First-principles data

Be3CuS4 in P-43m by LDA → density of states within about 0.4 eV of the Fermi energy 0.511 states/eV per atom
ordered InTe₀.₅S₀.₅, nanosheet by r2SCAN+rVV10 (remark: doubtful) → electron affinity (EA) 4.62 eV
Y2IrPt3Al4 in P-4m2, neutral Y vacancy, 40-atom cell by GGA-PBEsol → density of states within about 0.4 eV of the Fermi energy 0.536 states/eV per atom
Zn₂₅Cd₂ in Cm, far pair by GGA-PBEsol → density of states within about 0.4 eV of the Fermi energy 0.209 states/eV per atom, pairwise interaction energy ΔE_int (positive = repulsive) 0.014 eV
SnSbTe₃ in P2₁/m by LDA (remark: doubtful: it includes the strain energy of another functional's geometry) → enthalpy of formation -0.14 eV/atom
TeP₂O₆F₂ in P3̄ by SevenNet-0+D3(BJ) (machine-learned potential) → atomic volume 14.7 A^3/atom
CaZn₂Al₂ in P4/nmm by LDA (remark: doubtful) → density of states within about 0.2 eV of the Fermi energy 0.337 states/eV per atom
BiNbO₄ (010) in C2/c, 11.2 Å film by r²SCAN → electron affinity (EA) 4.49 eV
hexagonal LaH3O3 in P63/m, neutral La vacancy, 28-atom cell by PBEsol+D3(BJ) → net spin magnetization integrated over the cell 3 Bohr magnetons, largest local magnetic moment (spin contribution) 0.360 Bohr magnetons
Ti₃GeN₂ in P6₃/mmc, neutral Ti monovacancy (6-fold site), 48-atom cell by HSE06 → density of states within about 0.4 eV of the Fermi energy 0.354 states/eV per atom
WCoNi₂ (100) in I4/mmm, 7.0 Å film by HSE03 (remark: doubtful: the cells may be in different spin or electronic states, so their differences needn't come from the stated change) → density of states within about 0.2 eV of the Fermi energy 0.562 states/eV per atom
SiO₂ in Im3̄m, neutral O monovacancy (site 1 of 2), 24-atom cell, Si-rich by GGA-PBEsol → defect formation enthalpy ΔH_f 1.71 eV